Computed values

Task: estimate the HSE06+D3 result for ordered In0.75Ga0.25Te0.125Se0.875 [Cm, monoclinic].
Answer: mean spacing of the layers 8.576 Å

Q: What does mBEEF give for the Al(Sn) defect (next to 6 In and 6 Sn) in In7Sn5 [Pmm2, orthorhombic] (x_Al = 10%) (remark: doubtful)?
A: The density of states within about 0.4 eV of the Fermi level is 0.412 states/eV per atom.

Q: What does DFT-LDA give for hafnium monosulfide (HfS) [I4_1md, tetragonal] (remark: doubtful: it includes the strain energy of another functional's geometry)?
A: The formation energy is -1.84 eV per atom.

Q: What does DFT (PBEsol) give for the Pt(Li) defect (site 1 of 2) in Li2MgMnF6 [R3, rhombohedral] (sublattice concentration 1/8)?
A: The substitution energy is 8.53 eV.

Task: estimate the DFT (PBEsol) result for Bi8O8TeS3 [C2/m, monoclinic].
Answer: formation energy -1.02 eV per atom

Task: estimate the PET-MAD-S 1.6 (machine-learned potential) result for a (11-20)-oriented surface of AuPd2InSn2 [P-3m1, trigonal] (t_film = 6.8 Å).
Answer: surface energy 0.74 J/m²

Q: What does HISS give for a (010)-oriented surface of Ta5Mo3 [C2/m, monoclinic] (t_film = 8.0 Å)?
A: The work function is 3.80 eV.

Task: estimate the r2SCAN meta-GGA result for Pt3Ti2NiAl9 [R3, rhombohedral].
Answer: formation energy -0.59 eV per atom

Task: estimate the SevenNet-0 (machine-learned potential) result for the Ga(Sn) defect in BeSnPAs [I2_12_12_1, orthorhombic] (sublattice concentration 1/8).
Answer: substitution energy -0.33 eV

Task: estimate the TM result for Sc2SSe2 [Immm, orthorhombic] (remark: doubtful: it includes the strain energy of another functional's geometry).
Answer: formation energy -1.83 eV per atom

Q: What does TM give for As substituting for Si in Sc4Si3 [I-43d] (1 in 12)?
A: The density of states within about 0.4 eV of the Fermi level is 0.577 states/eV per atom.

Q: What does r2SCAN meta-GGA give for the neutral V(Sb) defect in ordered AlP0.375As0.5Sb0.125 [Pm, monoclinic] (64 atoms per supercell)?
A: The mean outward shift of the defect site's first shell of neighbours is -0.329 Å and the largest shift of a host atom is 0.593 Å.

Q: What does HSE06 hybrid DFT give for CdSnAsSb [R3m, rhombohedral]?
A: The density of states within about 0.4 eV of the Fermi level is 0.049 states/eV per atom.

Task: estimate the SevenNet-l3i5 (machine-learned potential) result for Ru2CoNiAl4 [I4/mmm, tetragonal].
Answer: bulk modulus 190 GPa

Q: What does WC give for Ti5CrSi2 [P-4m2]?
A: The density of states within about 0.4 eV of the Fermi level is 1.417 states/eV per atom.

Q: What does v2-sregTM give for a (001) thin film of Nb2Cu (around 9 angstroms thick, outermost niobium swapped out for vanadium)?
A: The magnetic moment is 0.57 μB per atom.

Q: What does rVV10 give for a 2D form of Te2As2Se [R-3m, rhombohedral] (1 layer thick)?
A: The electron affinity is 4.40 eV.

Q: What does DFT-LDA give for the neutral N(i) defect in PdAu3Al [C2/m, monoclinic] (30 atoms per supercell)?
A: The density of states within about 0.4 eV of the Fermi level is 0.293 states/eV per atom.

Task: estimate the r2SCAN meta-GGA result for a neutral Ga vacancy in a sheet of RhGaSe3 (20-atom cell).
Answer: electron affinity 5.68 eV

Q: What does HSE06 hybrid DFT give for Rh2ZnSn4 [R-3m]?
A: The density of states within about 0.4 eV of the Fermi level is 0.345 states/eV per atom.

Task: estimate the r2SCAN+rVV10 result for a (010)-oriented surface of Sc3BiS6 [P2_1/m, monoclinic] (t_film = 7.5 Å).
Answer: calculated smallest direct gap 1.901 eV

Task: estimate the rMS-RPBEl result for the Ag(Hg) defect in ordered Mg0.5Hg0.5SiP2 [I-4, tetragonal] (sublattice concentration 1/5) (remark: doubtful: it includes the strain energy of another functional's geometry).
Answer: substitution energy 0.68 eV

Q: What does optB86b-vdW give for Cu substituting for Ru in Ru2NiB2 [P4/mbm] (1 in 16) (remark: doubtful: it includes the strain energy of another functional's geometry)?
A: The substitution energy is 0.75 eV.

Task: estimate the rMS-RPBEl result for Hg substituting for Al in TaCo2Al [Fm-3m] (1 in 8) (remark: doubtful: it includes the strain energy of another functional's geometry).
Answer: substitution energy 2.32 eV

Task: estimate the DFT (PBEsol) result for the (110) surface of PrCrO4 [I41/amd] (7.7 Å film).
Answer: magnetic moment 0.50 μB per atom

Q: What does r2SCAN+SOC give for the neutral Ge(i) defect in Sc2Ge2Te5 [R3m, rhombohedral] (36 atoms per supercell)?
A: The density of states within about 0.4 eV of the Fermi level is 0.229 states/eV per atom.

Q: What does r2SCAN meta-GGA give for the Se(Bi) defect in CsNa2Bi [P-3m1, trigonal] (sublattice concentration 1/8)?
A: The mean distance from the doped site to its 10 nearest neighbours is 3.483 Å and the change in volume per atom is 20.65 %.

Q: What does PET-MAD-S 1.6 (machine-learned potential) give for the Cd(Ga) defect (8-fold site) in SrLaGa2 [P-1, triclinic] (sublattice concentration 1/16)?
A: The substitution energy is 0.72 eV.

Q: What does MACE-MPA-0 (machine-learned potential) give for Zr5Ta3Co2Ni2 [Cm, monoclinic]?
A: The bulk modulus is 152 GPa.

Q: What does vdW-DF-C09 give for a 2D form of Hf4PtS10 [C2/m, monoclinic] (1 layer thick)?
A: The electron affinity is 5.15 eV.

Q: What does r2SCAN meta-GGA give for a (010)-oriented surface of Ba2AgCu [P2_1/m, monoclinic] (t_film = 6.9 Å)?
A: The density of states within about 0.2 eV of the Fermi level is 0.791 states/eV per atom.

Task: estimate the revTPSS result for L10 TaIr.
Answer: density of states within about 0.4 eV of the Fermi level 0.733 states/eV per atom